Computed values

Mo4AlGeC2 (P-6m2) by PET-OMat-S (machine-learned potential) => formation energy from the elements -0.16 eV atom⁻¹
LuMgSn2 (P4/nmm) by MS-PBEl (remark: doubtful: it includes the strain energy of another functional's geometry) => formation energy from the elements -0.45 eV atom⁻¹
TiMo3W2PtCu (Pm) by HSE06 => formation energy from the elements 0.03 eV atom⁻¹
TiNbNiSi3 (Amm2) by r2SCAN => formation energy from the elements -0.44 eV atom⁻¹